rev-vdW-DF2//r2SCAN+rVV10 gives the reaction Al(CH3)3(g) + H* → Al(CH3)2* + CH4(g) (exchange with a surface group; the molecule's C atom bonds to the surface group's H atom, and the rest of the molecule stays on the surface) at a surface N atom on H-passivated GaN(000-1) (fractional H surface coverage 0.75, slab supercell with 1.05 nm² surface area per side) (remark: not checked against measurements) an adsorption energy before reaction (negative if bound) of -2.05 eV, a reaction energy (from the separated reactants to the separated products) of -1.57 eV, a reaction energy (from the separated reactants to the adsorbed products, before desorption) of -1.76 eV and a desorption energy of the gaseous product of 0.18 eV.

RPBE//r2SCAN+rVV10 predicts that the reaction OH* + EtSH → SEt* + H2O (surface group's replacement) on hydroxylated bixbyite Y2O3(111), with 3.1 bridging OH per nm² (1.94 nm² cell) (remark: not checked against measurements) has an adsorption energy before reaction (negative if bound) of -0.08 eV.